Calculated properties

formula & space group & case & theory & result \\
\hline
Pd2Au3In3 & P31m & neutral Au-on-Pd antisite, 24-atom cell & mBEEF & density of states within about 0.4 eV of the Fermi energy 0.239 states/eV per atom \\
Cs2Hg2Br2I3Cl & Pm & - & DFT-r2SCAN & ρ 4.546 g/cm^3; ⟨d$_{NN}$⟩ 2.824 angstrom; unit cell dimension a 8.072 angstrom; cell length b 6.787 angstrom; c-axis length 8.739 angstrom; conventional unit cell angle β 108.5 deg \\